DFT results

Calculations on cubic Y3AlN [Pm-3m] with DFT-r2SCAN yield a ΔE_f of -1.06 eV/atom.
With DFT-r2SCAN, we obtain for tetragonal CaAg12 [I4/mmm] (remark: metallic, and in good metals electrons carry most of the heat) a B/G of 3.73, a longitudinal wave velocity of 3.63 km/s, a transverse wave speed c_T of 1.62 km/s, an average acoustic velocity of 1.82 km/s, a Debye characteristic temperature of 203 K and a κ_min of 0.54 W/(m K).